Calculated properties

## FeNi₂Zn (Pmmm, No. 47)
DFT-PBEsol results
a-axis length: 2.546 Å
b: 3.397 Å
unit-cell parameter c: 5.174 Å
D_calc: 8.856 g/cm^3
average distance from each atom to its closest neighbor: 2.476 Å
shortest interatomic distance: 2.466 Å

## TiSiO4 (Pmc21)
DFT-r2SCAN results
a-axis length: 5.629 Å
b: 7.530 Å
D_calc: 2.141 g/cm^3
average distance from each atom to its closest neighbor: 1.679 Å
shortest interatomic distance: 1.615 Å

## NbC (P6₃/mmc, No. 194)
DFT-PBE results
a-axis length: 3.705 Å
unit-cell parameter c: 4.424 Å
D_calc: 6.624 g/cm^3
average distance from each atom to its closest neighbor: 2.139 Å
shortest interatomic distance: 2.139 Å
lab value: NbC (face-centred cubic, Fm-3m): density = 7.82 g/cm³

## hexagonal Gd₂O₃
DFT-PBEsol results
a-axis length: 3.705 Å
unit-cell parameter c: 5.835 Å
D_calc: 8.676 g/cm^3
average distance from each atom to its closest neighbor: 2.299 Å
shortest interatomic distance: 2.229 Å
lab value: Gd2O3 (cubic D5_3, Ia-3): density = 7.407 g/cm³